vacancy-compensated Lu-doped Pca2₁ Hf0.5Zr0.5O2, Lu on 6.25% of cation sites and vacancies on 1.56% of O sites, zero stress, single Hf15Zr15Lu2O63 SQS cell, homogeneous polarization switching with polar and spacer layers interchanged
functional: DFT-r2SCAN
remark: not checked against measurements
energy barrier to polarisation reversal, ΔEb: 50.0 meV per formula unit
E_reversed − E_initial (dopants fixed in place): 13.6 meV per formula unit
Ps along c (ΔP/2): 47.4 μC cm⁻²

vacancy-compensated Sr-doped Pca2₁ HfO2, Sr on 3.12% of cation sites and vacancies on 1.56% of O sites, uniform cation-plane-crossing switching path through Pbcm (oxygen crosses), (111) film, ε_biax = 0%, one quasirandom Hf31SrO63 cell
functional: HSE06 on r²SCAN+rVV10 geometries
remark: not checked against measurements
energy barrier to polarisation reversal, ΔEb: 187.5 meV per formula unit

polar orthorhombic (Pca21) HfO2, (101) film at -1% biaxial strain, uniform polarization reversal with oxygen crossing the cation planes, through Pbcm
functional: DFT-r2SCAN
remark: not checked against measurements
energy barrier to polarisation reversal, ΔEb: 174.0 meV per formula unit
Ps along c (ΔP/2): 68.6 μC cm⁻²

ZrO2 (polar orthorhombic, Pca2_1) with Ge on 6.25% of cation sites, dopants filling adjacent cation planes in turn, the planes perpendicular to the orthorhombic c axis of the polar phase, stress-free Zr30Ge2O64 supercell, uniform polarization switching through the Pbcm phase, oxygen passing through the cation planes
functional: HSE06 on r²SCAN+rVV10 geometries
remark: not checked against measurements
energy barrier to polarisation reversal, ΔEb: 189.1 meV per formula unit

HfO2:(La,Mo) in the polar Pca2₁ phase, on 12.5% and 6.25% of cation sites respectively, cell relaxed to zero stress, single Hf26La4Mo2O64 SQS, all units switched together through Pbcm, oxygen penetrating the cation planes
functional: r²SCAN+rVV10
remark: not checked against measurements
energy barrier to polarisation reversal, ΔEb: 163.2 meV per formula unit
E_reversed − E_initial (dopants fixed in place): 2.0 meV per formula unit
Ps along c (ΔP/2): 74.4 μC cm⁻²

lutetium-doped wurtzite Ga0.75Sc0.25N (4.17% of cation sites), zero external stress, single Ga34Sc12Lu2N48 SQS cell, lowest-lying free (unconstrained) switching path found, 48-f.u. cell
functional: DFT (LDA)
remark: not checked against measurements
energy barrier to polarisation reversal, ΔEb: 87.8 meV per formula unit

erbium-doped wurtzite GaN (33.3% of cation sites), 0 GPa, one Ga32Er16N48 quasirandom supercell, spatially uniform +P to −P switching through P6_3/mmc
functional: HSE06 on r²SCAN+rVV10 geometries
remark: not checked against measurements
energy barrier to polarisation reversal, ΔEb: 257.3 meV per formula unit

HfO2 (polar orthorhombic, Pca2_1) with Zr on 50% of cation sites, dopants filling adjacent cation planes in turn, the planes perpendicular to the orthorhombic c axis of the polar phase, zero stress, Hf16Zr16O64 supercell, lowest-energy unconstrained polarization switching path found for 32 formula units
functional: DFT-r2SCAN
remark: not checked against measurements
energy barrier to polarisation reversal, ΔEb: 61.4 meV per formula unit

polar orthorhombic (Pca21) ZrO2 with B on 6.25% of the cation sites and compensating vacancies on 1.56% of the O sites, stress-free, one quasi-random Zr30B2O63 cell, uniform polarization reversal through the tetragonal structure
functional: r²SCAN+rVV10
remark: not checked against measurements; the saddle didn't fully converge; the band's highest image may be no saddle; the tetragonal structure is distorted
energy barrier to polarisation reversal, ΔEb: 69.5 meV per formula unit

ZrO2 (polar orthorhombic, Pca2_1) co-doped with La on 3.12% and Gd on 3.12% of cation sites, with charge-compensating vacancies on 1.56% of the O sublattice, 0 GPa, one Zr30LaGdO63 quasirandom supercell, spatially uniform +P to −P switching, tetragonal pathway
functional: HSE06 on r²SCAN+rVV10 geometries
remark: not checked against measurements
energy barrier to polarisation reversal, ΔEb: 33.4 meV per formula unit

vacancy-compensated Mg-doped Pca2₁ ZrO2, Mg on 3.12% of cation sites and vacancies on 1.56% of O sites, (111) film, biaxial strain ε = +3%, one Zr31MgO63 quasirandom cell, lowest-lying unconstrained +P to −P path found, 32 f.u.
functional: HSE06 on r²SCAN+rVV10 geometries
remark: not checked against measurements; the polar phase is strongly distorted
energy barrier to polarisation reversal, ΔEb: 8.7 meV per formula unit

Sn-doped polar orthorhombic (Pca2_1) ZrO2 with Sn on 6.25% of the cation sites and uncompensated vacancies on 1.56% of the O sites, zero stress, single Zr30Sn2O63 SQS cell, homogeneous polarization switching with polar and spacer layers interchanged
functional: DFT-PBEsol
remark: not checked against measurements
energy barrier to polarisation reversal, ΔEb: 44.0 meV per formula unit
E_reversed − E_initial (dopants fixed in place): 20.4 meV per formula unit
Ps along c (ΔP/2): 50.6 μC cm⁻²

wurtzite Al0.75Sc0.25N with Zn on 4.17% of the cation sites and O on 4.17% of the anion sites, stress-free, one quasi-random Al34Sc12Zn2N46O2 cell, lowest unconstrained path found for polarization reversal in 48 formula units
functional: DFT (LDA)
remark: not checked against measurements
energy barrier to polarisation reversal, ΔEb: 74.3 meV per formula unit

Pca2₁ ZrO2 with 6.25% Ti on the cation sites, uniform cation-plane-crossing switching path through Pbcm (oxygen crosses), (111) film, ε_biax = -2%, one quasirandom Zr30Ti2O64 cell
functional: DFT-PBEsol
remark: not checked against measurements
energy barrier to polarisation reversal, ΔEb: 103.9 meV per formula unit
E_reversed − E_initial (dopants fixed in place): -3.5 meV per formula unit
Ps along c (ΔP/2): 65.0 μC cm⁻²

boron-doped wurtzite AlN (4.17% of cation sites), (0001) film, biaxial strain ε = -3%, one Al46B2N48 quasirandom cell, lowest-lying unconstrained +P to −P path found, 48 f.u.
functional: r²SCAN+rVV10
remark: not checked against measurements
energy barrier to polarisation reversal, ΔEb: 98.1 meV per formula unit

gallium-doped wurtzite Al0.75Sc0.25N (16.7% of cation sites), (0001) film, biaxial strain ε = -3%, one Al28Sc12Ga8N48 quasirandom cell, lowest-lying unconstrained +P to −P path found, 48 f.u.
functional: DFT-r2SCAN
remark: not checked against measurements
energy barrier to polarisation reversal, ΔEb: 90.6 meV per formula unit